crystal  space group  method  result
CaCeF6  Fm-3m, no. 225  r2SCAN  ⟨q_Bader⟩(Ca) 1.72 e; ⟨q_Bader⟩(Ce) 2.68 e; ⟨q_Bader⟩(F) -0.73 e
RbNa2MoO4  I-42m, no. 121  r2SCAN+U  Bader volume averaged over Rb sites 25.4 Å3; Bader volume averaged over Na sites 9.3 Å3; Bader volume averaged over Mo sites 12.8 Å3; Bader volume averaged over O sites 19.1 Å3
Ca2Pt4Al3Si  P-4m2  r2SCAN  shear modulus μ 33.8 GPa; E-modulus 92.9 GPa; Poisson's ratio 0.37; calculated density 8.86 g/cm³; K 123 GPa; universal anisotropy factor A_U 0.76
RhTe6Br3  R-3c, no. 167  r2SCAN+rVV10  calculated direct band gap 1.51 eV; calculated band gap including spin-orbit coupling 1.03 eV